[DFT (r2SCAN)] CeInOSe2 (P4/nmm): electronic density of states at the Fermi level N(E_F) = 0.62 per eV per atom
[DFT (r2SCAN)] BaGa4Te7 (Pmn2_1, #31): r2SCAN band gap without spin-orbit coupling = 1.26 eV
[r2SCAN+rVV10] Ba6Pt2HI3 (C2/m): DOS at E_F with SOC = 0.60 per eV per atom
[DFT (r2SCAN)] Hf2TiNiPd3As4 (Pm, #6): nearest-neighbour Ni–As distance = 2.38 Å, nearest-neighbour Pd–As distance = 2.45 Å, nearest-neighbour Ti–As distance = 2.52 Å, nearest-neighbour Hf–As distance = 2.69 Å
[r2SCAN+rVV10] C12H16CuN4O4 (P2_1/c, #14): net magnetic moment μ = 0.03 μ_B/atom
[r2SCAN+rVV10] CoNbTe2 (P21/c): unscreened plasma frequency = 1.41 eV, root mean square (RMS) electron velocity on the Fermi surface = 1.95 ×10⁵ m/s, bulk resistivity × electron mean free path = 51.5 ×10⁻¹⁶ Ω m², lowest plasma frequency ω_p = 0.82 eV, Drude plasma energy (maximum over directions) = 1.65 eV, resistivity–mean free path product along the best axis = 37.4 ×10⁻¹⁶ Ω m²
[DFT (r2SCAN)] Ti3Ir4In (P4/mmm, #123): heat of formation = -0.80 eV per atom
[DFT (r2SCAN)] Zr4AlSi (I422): orbital-resolved DOS at E_F for Zr 4d (eV⁻¹ per Zr atom) = 0.87, orbital-resolved DOS at E_F for Al 3p (eV⁻¹ per Al atom) = 0.37, orbital-resolved DOS at E_F for Si 3p (eV⁻¹ per Si atom) = 0.15
[r2SCAN+rVV10] NaTl2GaI4 (P2/m, #10): hole effective mass along the b axis = 0.29 m₀, effective mass of holes at 18° to the c-axis = 0.33 m₀, m* of holes at 18° from the normal to (100) = 0.41 m₀
[r2SCAN+rVV10] LiBC2O4F2·2H2O (P21/c): calculated energy band gap = 3.76 eV
[DFT (r2SCAN)] Nb5Mo4Au (P4/mmm, #123): unscreened intraband plasma energy = 4.78 eV, lowest principal unscreened plasma frequency = 4.44 eV, energy of the lowest-lying plasmon = 11.29 eV, localised surface plasmon Q factor (−ε_1/ε_2) for 633 nm light = 0.31, solar energy absorption of an opaque layer = 34 %, VLT (10 nm film) = 18 %
[r2SCAN+U shifted to the HSE06 gap] Ca2ZnFeSi4O12 (C2, #5): direct absorption onset at α = 1 μm⁻¹ = 5.55 eV, calculated absorption onset energy minus bandgap = 2.01 eV, direct absorption onset at α = 10 μm⁻¹ = 6.78 eV, direct optical absorption coefficient α at λ = 589 nm = 0.00 per μm, ideal solar cell efficiency η (thickness L = 0.5 μm, direct absorption) = 0.0 %
[r2SCAN+rVV10] YbAl2Cl8 (I4_1/acd, #142): calculated direct gap E_g,dir with spin-orbit coupling included = 0.95 eV
[r2SCAN+U+rVV10 shifted to the HSE06 gap] Fe3Cl8 (C2/m, #12): refractive index extrapolated to infinite wavelength = 1.93, optical dielectric constant = 3.71, n at 589 nm = 2.06, Δn (long-wavelength limit) = 0.183, birefringence value (Δn) at λ = 589 nm = 0.299, direct absorption onset at α = 1 μm⁻¹ = 2.63 eV
[DFT (r2SCAN)] CuMnSeS (R3m, #160): ρλ figure of merit along the worst transport axis = 35.5 ×10⁻¹⁶ Ω m²
[DFT (r2SCAN)] ErMn2 (P6_3/mmc, #194) (remark: 4f moments left out): d ln μ/d ln V of the magnetic moment μ = 0.70, modulus of hydrostatic compression = 57.5 GPa
[r2SCAN+rVV10] LiGa(NH2)4 (P21/c): absolute value of eQV_zz/h at the gallium nucleus = 5.37 MHz, highest ν_NQR(Ga) = 2.79 MHz
[DFT (r2SCAN)] Gd6TeO12 (R-3, #148): Néel temperature = 4.0 K, MFA critical temperature T_c = 11 K, Weiss temperature = -27 K, magnon bandwidth = 0.95 meV, speed of the fastest magnons = 0.34 km/s
[r2SCAN+rVV10] LaHgTc2O8 (P-3m1, #164): average Bader volume per La atom = 19.2 Å³, average Bader volume per Hg atom = 36.7 Å³, average Bader volume per Tc atom = 12.0 Å³, average Bader volume per O atom = 19.4 Å³
[DFT (r2SCAN)] SrRu3O9 (P21/m): Ru 4d electron count per atom (filled states) = 5.5, occupied Ru 4d band centre relative to E_F = -4.69 eV, O 2p electron count per atom (filled states) = 4.8, occupied O 2p band centre relative to E_F = -3.72 eV
[DFT (r2SCAN)] Ca2Pt3Si5 (Ibam, #72): C11 = 225 GPa, C12 = 103 GPa, C13 = 97.1 GPa, C22 = 187 GPa, C23 = 105 GPa, C33 = 172 GPa
[r2SCAN+rVV10] Sr6P3F (Cmc2_1, #36): unscreened plasma frequency = 1.51 eV, root mean square (RMS) electron velocity on the Fermi surface = 3.00 ×10⁵ m/s, bulk resistivity × electron mean free path = 67.2 ×10⁻¹⁶ Ω m², lowest plasma frequency ω_p = 1.19 eV, Drude plasma energy (maximum over directions) = 1.98 eV, resistivity–mean free path product along the best axis = 37.8 ×10⁻¹⁶ Ω m²
[DFT (r2SCAN)] Ni3GeS (Pmc2_1, #26): mean atoms-in-molecules (AIM) charge on Ni = 0.15 e, mean atoms-in-molecules (AIM) charge on Ge = 0.15 e, mean atoms-in-molecules (AIM) charge on S = -0.61 e
[r2SCAN shifted to the HSE06 gap with spin–orbit coupling] RbNaTlSb (R3m, #160): refractive index at 589 nm (E ⊥ c) = 4.18, refractive index n_c at 589 nm = 3.12
[DFT (r2SCAN)] Ta5W (C2/m, #12): average Bader volume per Ta atom = 17.2 Å³, average Bader volume per W atom = 19.8 Å³
[r2SCAN+rVV10] C14H6CuN7 (C222_1, #20): electric field gradient V_zz at Cu = -0.85 ×10²¹ V/m², EFG asymmetry parameter η at the Cu site = 0.68, absolute value of eQV_zz/h at the copper nucleus = 4.50 MHz, highest ν_NQR(Cu) = 2.42 MHz
[DFT (r2SCAN)] Y2Ni4ZnAs3 (P-4m2, #115): nearest-neighbour Ni–As distance = 2.29 Å, nearest-neighbour Ni–Zn distance = 2.37 Å, nearest-neighbour Y–As distance = 3.03 Å
[DFT (r2SCAN)] SrCoAl2 (Cmcm, #63): orbital-resolved DOS at E_F for Sr 4d (eV⁻¹ per Sr atom) = 0.31, orbital-resolved DOS at E_F for Co 3d (eV⁻¹ per Co atom) = 0.83, orbital-resolved DOS at E_F for Al 3p (eV⁻¹ per Al atom) = 0.32
[DFT (r2SCAN)] Ba2PbF8 (Cm): V/N = 15.6 Å^3/atom
[DFT (r2SCAN)] La6CuIn2 (P-62m, #189): nearest-neighbour La–Cu distance = 2.99 Å, nearest-neighbour La–In distance = 3.42 Å
[DFT (r2SCAN)] Sc5IrGa2 (I4/mcm, #140): V/N = 20.1 Å^3/atom
[r2SCAN+rVV10] CaIrBi2 (P4/nmm, #129): orbital-resolved DOS at E_F for Ca 3d (eV⁻¹ per Ca atom) = 0.27, orbital-resolved DOS at E_F for Ir 5d (eV⁻¹ per Ir atom) = 0.60, orbital-resolved DOS at E_F for Bi 6s (eV⁻¹ per Bi atom) = 0.026, orbital-resolved DOS at E_F for Bi 6p (eV⁻¹ per Bi atom) = 0.39